Calculated properties

formula; symmetry; functional; volume [Å³ per atom]
SrRh2Bi2; P4/nmm; r2SCAN meta-GGA; 24.1
YbNi₃; R3̄m; r2SCAN meta-GGA; 13.8
Sc₄SnS₈; C2/m; r2SCAN meta-GGA; 22.4
scandium monocarbide; I4̄2d; r2SCAN meta-GGA; 12.7
YRu₃Si₂; Cccm; r2SCAN+rVV10; 15.7
Pa₂Fe₃Co; Cm; r2SCAN meta-GGA; 16.4
Ba4Pd6Sb17; I-43m; r2SCAN meta-GGA; 31.1
YSbTe₄; P4/nmm; optB86b-vdW; 29.6